Simulation summary

We ran r2SCAN molecular dynamics on the B recoil in boron nitride (BN) (hexagonal BN structure, bonded to 3 N, 192-atom cell at 0 K, at r2SCAN+rVV10's lattice, kicked about 3° off [-1010], 3° from pointing at a bonded neighbour, on a line that passes 0.1 Å from the N atom 1.4 Å ahead, one trajectory after a recoil of 39.1 eV) and found that its PKA kinetic energy at t = 257.62 fs is 0.07 eV.